r2SCAN run on amorphous In-Ga-Zn oxide (In:Ga:Zn = 1:4:1), Ga atom (neighbours O at 1.81, 1.84 and 1.91 Å; H at 1.56 Å; nearest metal In at 3.19 Å; 1.56 Å from the defect) at an O vacancy holding two H (charge 0; as two H on metals; the missing O was bonded to 3 Ga; nearest metals Ga at 2.1 Å, Ga at 2.3 Å, Ga at 2.9 Å, Zn at 3.0 Å and Ga at 3.2 Å) (remark: not checked against measurements; a learned potential made the glass; includes a lasting rearrangement of the glass; with the core hole its sign may differ) finished: Ga 1s binding energy shift in the initial-state approximation, relative to the Ga mean in the pristine film = 0.22 eV, initial-state gallium 1s core-electron binding energy minus that of the same atom without the defect = 0.32 eV
r2SCAN run on orthorhombic lead(II) zirconate, Re_Pb center, on the 4h site with 8 O neighbours at a mean 2.73 Å finished: Bader charge of the Re atom in charge state +5 = 3.07 e, Bader charge of the Re atom in charge state +4 = 2.81 e, Bader charge of the Re atom in charge state +3 = 2.44 e, Bader charge of the Re atom in charge state +2 = 2.19 e, Bader charge of the Re atom in charge state 0 = 1.30 e, Bader charge of the Re atom in charge state -1 = 0.95 e
r2SCAN ΔSCF run on amorphous In-Ga-Zn oxide (In:Ga:Zn = 3:1:2), O atom (neighbours Zn at 1.94 Å (which has 4 O), In at 2.08 Å (6 O), In at 2.21 Å (6 O), In at 2.28 Å (6 O); 2.69 Å from the defect) at interstitial H (charge -1; as H on metal; nearest metals In at 1.8 Å, Zn at 2.0 Å, Ga at 2.7 Å, In at 2.8 Å and Zn at 2.9 Å) (remark: not checked against measurements; a learned potential made the glass; usually not the lowest form at this charge; includes a lasting rearrangement of the glass; without the cell's charged background, about 0.2 eV higher per unit of positive charge) finished: O 1s core-level binding energy shift relative to the O average in the defect-free film = -0.48 eV
r2SCAN run on germanium-I, B_Ge-Sb_Ge complex, at the measured lattice, charge 0, atom: B with 3 Ge at 2.14 Å and 1 Sb at 2.33 Å, part of the defect finished: ground-state Bader charge of B = -0.31 e
HSE06 run on wurtzite gallium mononitride, As_N-Cd_Ga complex, in its lowest form at each charge (remark: not checked against measurements) finished: lowest principal elastic dipole moment at charge 0 (positive sign: defect expands the lattice) = 22.5 eV, middle principal value of the elastic dipole tensor Pij at q = 0 (positive = expands the crystal) = 32.4 eV, largest principal value of the elastic dipole tensor in charge state 0 (positive for lattice expansion) = 33.4 eV
r2SCAN-D4//ωB97X-D3(BJ) run on gas-phase abstraction Mo((CH3)3CN)2(N(CH3)2)2 + CH3 → Mo((CH3)3CN)2(CH3NCH2)(N(CH3)2) + CH4 (remark: the same calculation in ωB97M-V missed its lab check on transition metals' reaction enthalpies) finished: ΔH_rxn at 298 K = -71.5 kJ mol⁻¹
rev-vdW-DF2//r2SCAN+rVV10 run on RuAl(110) with 1.0 Cl per nm² on its terrace, etch step *RuCl2 + *Cl → RuCl3(g) (the Ru is an adatom, and takes Cl from the terrace), 1.00 nm² cell (remark: not checked against measurements; its electronic state is in doubt; r2SCAN+rVV10's magnetism here may be an artefact) finished: energy change of the surface reaction up to the adsorbed products, without desorption = 0.63 eV, E_rxn to the adsorbed product (lowest-energy configuration found) = 0.48 eV
harmonic transition-state theory on RPBE//rev-vdW-DF2 run on the reaction Al(CH3)3I* + ZrI3* → Al(CH3)2I* + Zr(CH3)I3* on Al-terminated D023-ZrAl3(110) (remark: the saddle is only one stage's, and another may be higher; the barrier may be too low, as DFT didn't follow the whole path; DFT didn't follow the whole path) finished: log₁₀(k_−1/s⁻¹), reverse step, per site with θ = 1 for each reacting adsorbate, T = 300 °C = 5.3
r2SCAN run on amorphous-phase InGaZnO4, In atom (neighbours O at 2.06, 2.18, 2.20, 2.21, 2.27 and 2.32 Å; nearest metal Ga at 3.08 Å; 6.27 Å from the defect) at an O vacancy holding one H (charge 0; as H on metal; the missing O was bonded to 3 In and 1 Zn; nearest metals Zn at 1.8 Å, In at 2.2 Å, In at 2.4 Å, In at 2.4 Å and Ga at 3.7 Å) (remark: a learned potential made the glass; it may ionize in a larger cell; this form is never the stable one in HSE06) finished: s-orbital spin population in the atom's PAW sphere = 0.004 electrons, l = 1 projected spin population in the atom's PAW augmentation sphere = 0.002 electrons, spin-up minus spin-down d occupation in the atom's PAW sphere = 0.001 electrons
HSE06 on r2SCAN geometries run on SiC (carborundum) in P6_3mc, Ge on Si's site at the Si core of the basal 90° Shockley partial, 4H polytype, Burgers vector 1/3⟨1-100⟩, line along ⟨11-20⟩, glide plane (0001), core structure: glide set, with the single-period reconstruction, one defect per 12.3 Å of line (remark: not checked against measurements) finished: ground-state charge of the core-segregated defect with EF at the middle of the band gap = 0.00 e, most stable charge state in the bulk with the Fermi level at mid-gap = 0.00 e
ωB97M-V/SMD//B3LYP-D4 run on aqueous-phase Hf–N bond scission by F⁻ in the model cluster Hf(OH)3-NH2 for the oxidised surface of hafnium nitride, 3 further explicit waters, etchant at 1 mol/L, a path on which the metal first binds the new group (remark: this method missed its lab check; includes the metal's uptake of water; the metal may hold too few waters) finished: reactant-complex free energy at 25 °C, referenced to the free reactants = -99.1 kJ mol⁻¹, relative Gibbs energy of TS1 (Hf-F formation, 25 °C, separated reactants taken as zero) = -70.4 kJ mol⁻¹, free energy at 25 °C of the intermediate with the bond unbroken and a new non-aqua ligand on the metal centre, relative to the isolated reactants = -136.2 kJ mol⁻¹, ΔG(isolated reactants → transition state 2) for cleavage of the Hf–N bond at 25 °C = -90.3 kJ mol⁻¹, Gibbs energy ΔG of the post-reactive complex relative to the reactants at infinite separation (25 °C) = -119.3 kJ mol⁻¹
r2SCAN run on an extra Au atom in amorphous SiO2, charge -1, mean over cells' lowest sites (remark: this method missed its lab check; a learned potential made the glass) finished: nearest-neighbor distance of Au = 2.35 angstrom
CCSD(T)//ωB97X-D3(BJ) run on Ni(CO)2⁻ formation through loss of neutral C2H4 in DEA to gaseous Ni(C2H4)(CO)2 (remark: not checked against measurements; some of this molecule's thresholds have a large triples correction; spin-contaminated) finished: thermochemical threshold Eth(0 K) = 1.11 eV
PBEsol run on single Mg adatom at an A step (with a square microfacet) of Re(0001) (remark: the same calculation in r2SCAN+rVV10 missed its lab check on barriers) finished: upper-terrace surface diffusion activation energy, hop mechanism = 0.070 eV, Ed for hopping along the lower side of the step edge = 0.264 eV, activation energy for hopping down over the step edge, starting at the upper edge = 0.461 eV, Ehrlich–Schwöbel barrier via hopping (saddle-point energy at the step minus that on the terrace) = 0.413 eV
harmonic transition-state theory on rev-vdW-DF2 run on dissociation of adsorbed HCOOH into adsorbed HCOO and H on CH2CHCH2-precovered Ir(211) (1.8 CH2CHCH2 per nm²), 1.09 nm² cell (remark: this method missed its lab check on clean surfaces' barriers; the barrier may be too low, as DFT didn't follow the whole path; any barrier to entering the layer is left out) finished: log10 γ (reaction probability per gas-phase collision with the surface, no blocking by the layer, 300 °C) = 0.0
BEEF-vdW on rev-vdW-DF2 geometries run on bare (10-10) surface of AlN, ordered monolayer of the phosphonic acid C11H23O3P (R-PO(OH)2 → RPO3H* + H*, R = undec-10-enyl, H* on a surface anion), 3.24 molecules per nm², 1 per cell (remark: not checked against measurements; protons moved, so the layer isn't quite the equation's product) finished: energy of reaction per attached molecule starting from the unfunctionalised substrate and the gas (negative if downhill) = -6.90 eV
PBEsol on HSE06 geometries run on amorphous HfO2/amorphous In3GaZn2O8 heterostructure, interstitial H (charge +1; 3.2 Å into the amorphous In3GaZn2O8 from the interface; nearest its centre are H at 0.0 Å, O at 1.0 Å and O at 1.6 Å) in a stack (remark: atoms' shifts narrowly missed their lab check; one small model of the interface) finished: defect-induced In 3d BE shift in the initial-state approximation (one atom, 2.8 Å from the defect center) = 0.24 eV, defect-induced O 1s BE shift in the initial-state approximation (one atom, 2.9 Å from the defect center) = 0.25 eV, defect-induced O 1s BE shift in the initial-state approximation (one atom, 3.0 Å from the defect center) = 0.13 eV, defect-induced In 3d BE shift in the initial-state approximation (one atom, 3.0 Å from the defect center) = 0.19 eV, defect-induced O 1s BE shift in the initial-state approximation (one atom, 3.1 Å from the defect center) = 0.16 eV, defect-induced Hf 4f BE shift in the initial-state approximation (one atom, 3.3 Å from the defect center) = 0.14 eV
r2SCAN ΔSCF on r2SCAN+rVV10 geometries run on bare Pd(111), O atom (bonded to H and C, and to Pd of the surface) of intact adsorbed MeOH, coverage 0.95 per nm² finished: BE(O 1s) relative to the Fermi edge with single-line experimental calibration = 532.61 eV
binary-encounter-Bethe (BEB) theory on G0W0 levels//ωB97X-D3(BJ) run on gaseous Si(OH)3(OEt), name: ethoxytrihydroxysilane (remark: not checked against measurements) finished: Maxwellian-averaged ionization rate coefficient at an electron temperature of 2 eV = 1.7e-16 m³/s, Maxwellian-averaged ionization rate coefficient at an electron temperature of 3 eV = 1.8e-15 m³/s, Maxwellian-averaged ionization rate coefficient at an electron temperature of 5 eV = 1.5e-14 m³/s, Maxwellian-averaged ionization rate coefficient at an electron temperature of 10 eV = 9.2e-14 m³/s
HSE06-D3(BJ)//r2SCAN+rVV10 run on a-SiO2 (4.1 OH/nm²), reaction O-H* + O-Al(acac)2* → (O)2Al(acac)* + Hacac (later ligand exchange; following O-H* + Al(acac)3 → O-Al(acac)2* + Hacac; the grafted Al is bonded to one O of the surface), 1.45 nm² cell (remark: not checked against measurements; one patch of a glass that a learned potential made) finished: reaction energy to the separated products, at the best site found = 1.69 eV
HISS run on baddeleyite-type hafnium(IV) oxide, H_i-O_i complex, net spin 1 μB at charge +2 and 0 μB at charge +1, in a metastable form at charge +1 (remark: the pair isn't bound at some charges; one vibration describes it poorly; one charge is only metastable; from an extrapolated curve; such values missed their lab check) finished: SHR in charge state +2, from the geometry of charge state +1 = 59
r2SCAN run on Mo-site Al substitution at the coincidence interface joining tetragonal MoSi2(110) to Ru(0001), one solute atom per 1.24 nm², matched at 7:19 surface cells, rotated by 4.2°, Ru strained by 1.6% and 1.3% (remark: this method missed its lab check; an idealized interface, with no sites tried inside the Ru; a lower structure may exist; a lower, rearranged form isn't counted; the conductor would break within itself first) finished: ΔW_sep per solute atom (Rice-Wang), solute on the Ru fracture surface, negative for embrittlement = -0.54 eV, segregation-induced change in ideal work of fracture per unit area, solute ending up on the Ru fracture surface = -0.07 J/m²
transition-state theory on HSE06-D3(BJ)//r2SCAN+rVV10 with a CCSD(T) cluster correction run on (111)-oriented Si with 100% of its top-layer atoms carrying one OH apiece, etch step (*Si)3Si(OH) + HCl(g) → (*Si)2SiCl(OH) + *SiH (HCl breaking the Si-Si back bond), 1.15 nm² cell (remark: r2SCAN+rVV10 missed its lab check on barriers; a higher saddle may lie on the way; a lower path may exist; the saddle covers only a later part of the step) finished: log10 reaction rate (s⁻¹ per free site, from gas, 1 Torr, 25 °C) = -19.6, log10 reaction rate (s⁻¹ per free site, from gas, 1 Torr, 250 °C) = -10.2, log10 reaction rate (s⁻¹ per free site, from gas, 1 Torr, 600 °C) = -5.0, log₁₀[k(25 °C)/s⁻¹] for reaction from the adsorbed complex = -14.2, log₁₀[k(250 °C)/s⁻¹] for reaction from the adsorbed complex = -2.4, log₁₀[k(600 °C)/s⁻¹] for reaction from the adsorbed complex = 3.9
HISS run on one added water molecule, intact or split into two hydroxyls, in amorphous Ga-Zn oxide (Ga:Zn = 1:2), at a site beside a void where it rests at charge 0 as two hydroxyls, with O bonded to Ga at 1.98 Å, Zn at 2.06 Å, Zn at 2.11 Å, and O bonded to Zn at 2.03 Å, Zn at 2.08 Å, Zn at 2.09 Å (remark: a learned potential made the glass; not checked against measurements, and a related check on crystals missed; one site in one model) finished: energy of the dissociated state (two OH groups) relative to the molecular state = -0.53 eV
r2SCAN ΔSCF on r2SCAN+rVV10 geometries run on hydroxylated anatase TiO2(001), with 4.7 terminal OH per nm², surface Ti atom (bonded to 6 O; 1.5 Å below the adsorbate-free surface's top heavy atom) beside intact adsorbed MoF6, coverage 0.78 per nm² (remark: its lab check passed, but had no case like this; the real surface's full reconstruction is left out; its calibration, in a metal, may not carry over; at best metastable, as a reacted form is lower; less sure for a transition metal in a compound) finished: binding energy Eb of the titanium 2p3/2 level with respect to the vacuum level of the surface without adsorbates (calibrated to one measured line) = 463.47 eV
r2SCAN+rVV10 run on short-circuited Mo(110)/HfO2(001)/Mo(110) capacitor with a polar Pca2_1 film, 8 cation planes thick, bcc Mo strained to fit the film, abrupt single-domain model, polarization counted from cubic fluorite, with 1/2 O removed for each outermost cation at its top interface, polarized away from the top interface (remark: not checked against measurements) finished: out-of-plane zero-field polarization of the structure at the film center, relative to cubic fluorite = 59.2 μC cm⁻², D at the film center = 61.2 μC cm⁻², strain normal to the interface at the film's mid-thickness, taking bulk with the same in-plane lattice as zero = -0.3 %, mean out-of-plane polar shift between the cation and anion sublattices in the bulk = 0.29 angstrom
r2SCAN run on HfZrO4 in Pc, Si on Hf's site next to interstitial O, polar orthorhombic phase, Hf and Zr in alternate (001) planes, charge -2, at a 3-fold site of O, C1 symmetry, local vibrational mode: the 3rd highest of 3 found about its light atoms, mostly of atoms other than the defect's O and Si (remark: its lab check passed, but had no case like this; may lie within the host's longitudinal optical band) finished: harmonic wavenumber ν̃ = 819 cm^-1, ω_harm (defect ²⁸Si → ³⁰Si) = 818 cm^-1, localized-mode frequency in the harmonic approximation with an O at 2.44 Å from the defect's O labeled as ¹⁸O rather than ¹⁶O = 806 cm^-1
DD-r2SCAN run on ZnTe in F-43m, Cu on Zn's site, net spin 1 μB at charge 0 and 0 μB at charge -1 (remark: such values missed their lab check) finished: Franck–Condon energy EFC in final charge state 0, from the ground-state geometry of initial charge state -1 = 0.08 eV, SHR in charge state 0, from the geometry of charge state -1 = 5.9, 1D effective phonon energy ħΩ, charge 0, 0/-1 CCD = 11 meV, Franck–Condon energy EFC in final charge state -1, from the ground-state geometry of initial charge state 0 = 0.10 eV, SHR in charge state -1, from the geometry of charge state 0 = 6.6, 1D effective phonon energy ħΩ, charge -1, 0/-1 CCD = 12 meV
RPBE on r2SCAN+rVV10 geometries run on V adatom on free-standing O-doped 1H-WS2 monolayer (one upper-face S replaced by O) (remark: the same calculation in r2SCAN+rVV10 missed its lab check) finished: E_ads at the most favorable site, referenced to the isolated atom, positive for binding = 1.55 eV, ΔETS for atom permeation, referenced to the gas-phase atom = 1.79 eV, energy relative to an adatom on the pristine sheet at its deepest site = 0.00 eV, saddle-point energy for permeation through the sheet, relative to an adatom on the pristine sheet = 3.34 eV
r2SCAN+rVV10 run on Cu(111) clean surface, reaction OH* → O* + H* (ligand's decomposition on a metal; following H2O → OH* + H), 0.88 nm² cell finished: zero-point energy correction to the activation energy = -0.20 eV, change in the calculated reaction energy on including ZPE = -0.10 eV
RPBE ΔSCF on r2SCAN+rVV10 geometries run on Ru(0001) with 1 ML of H in fcc sites, surface Ru atom (bonded to 3 H and 9 Ru, and to N of the adsorbate; 0.1 Å above the adsorbate-free surface's top heavy atom) beside intact adsorbed MeNH2, coverage 0.99 per nm² (remark: its lab check passed, but had no case like this) finished: BE(Ru 3d5/2) relative to the Fermi edge with single-line experimental calibration = 279.97 eV, ruthenium 3d5/2 core-electron binding energy shift (ΔCEBE) from the same level in the substrate = -0.03 eV
rev-vdW-DF2 with HSE06 band edges run on AlGaSb2 in P-4m2, Ru_Al center, an ordered alloy, with the pure elements as reservoirs (remark: not checked against measurements) finished: defect formation energy at mid-gap = 2.24 eV, favored charge state for the Fermi level at the gap center = 1 e